DFT results

Within PBEsol, an In$_{\mathrm{Sb}}^{0}$ center (site 3 of 6) in Al$_2$InSb$_3$ (Pm) (supercell size: 48 atoms) is found to have a computed largest eigenvalue gap in the neighborhood of the Fermi level of 0.527 eV and a computed energy gap between occupied and unoccupied states of 0.000 eV.
Within PBEsol, the Cl$_6$GeRbV(11$\bar{2}$0) surface (P312) (thickness t = 9.8 Å) is found to have a surface energy of 0.17 J/m^2.
Within r2SCAN, a sheet of ordered Zr$_{0.75}$Ti$_{0.25}$Se$_2$ (R$\bar{3}$m) (2-layer-thick film) is found to have an ionization potential (IP) of 5.76 eV.
AlIn$_2$PdPt$_2$Zr$_3$ (Amm2) was studied in HSE06, where its mean atomic volume equals 18.8 Å³/atom.
Within OFR2, an Ag$_{\mathrm{Ni}}$ center (site 3 of 4) in Co$_4$CuNi$_2$ (P3m1) (25% Ag-doped) is found to have a density of states within about 0.4 eV of the Fermi energy of 0.908 states/eV per atom, a spin polarisation near the Fermi level of -63.89 %, a M$_{tot}$ per cell of 15.24 μB and a largest on-site spin moment of 1.783 μB.
Within LDA+SOC, fluorite-type uranium dinitride is found to have a computed E$_g$ of 0.58 eV.
the CuNiPd(110) surface (I4mm) (thickness t = 7.5 Å) was studied in HSE06 (remark: doubtful: the cells may be in different spin or electronic states, so their differences needn't come from the stated change), where its WF equals 4.59 eV.
Within r2SCAN, a Sn$_{\mathrm{Ga}}$ center in CuGaNiPd (I$\bar{4}$m2) (1 of 8 replaced) is found to have a density of states within about 0.4 eV of the Fermi energy of 0.334 states/eV per atom.
A Ti$_{\mathrm{Ge}}$ center in Cu$_2$GeO$_4$ (C2/c) (1 of 4 replaced) was studied in PBEsol+DMFT, where its largest long-lived d-shell local moment in the paramagnetic state equals 0.850 μB and its instantaneous d-shell moment (maximum over sites) equals 0.938 μB.
Within HSE06, a Ga$_{\mathrm{In}}^{0}$ center (site 1 of 4) in AsGa$_2$In$_4$N$_5$ (P1) (24-atom supercell, elemental reference states) (remark: doubtful: it includes the strain energy of another functional's geometry) is found to have a defect formation enthalpy ΔH$_f$ of -0.90 eV.
Within WC, the AsPdS(001) surface (P2$_1$3) (thickness t = 8.9 Å) (remark: doubtful: it includes the strain energy of another functional's geometry) is found to have a surface energy of 0.65 J/m^2.
Within PBEsol, a neutral Br vacancy (site 3 of 3) in Li3Tl2Br5 (C2/m) (30-atom cell) is found to have a M$_{tot}$ per cell of 1 μB and a largest on-site spin moment of 0.149 μB.
Within vdW-DF-cx, a Pd$_{\mathrm{Al}}$ center in zinc-blende aluminum nitride (1 of 27 replaced) (remark: doubtful: it includes the strain energy of another functional's geometry) is found to have a substitutional energy of 6.88 eV.
Within HSE06, a Lu$_{\mathrm{Sc}}$ center (14-fold site) in Rh$_4$Sc$_3$Zn (R$\bar{3}$m) (1 of 12 replaced) is found to have a substitutional energy of 0.40 eV.
the CdHg$_4$S$_6$Zn(010) surface (Cm) (thickness t = 12.2 Å) was studied in r2SCAN, where its surface energy equals 0.25 J/m^2.
A Rb$_{\mathrm{Fr}}^{0}$ center in F$_6$Fr$_2$GaRb (Fm$\bar{3}$m) (30-atom supercell, elemental reference states) was studied in PBEsol, where its defect formation enthalpy ΔH$_f$ equals 0.03 eV.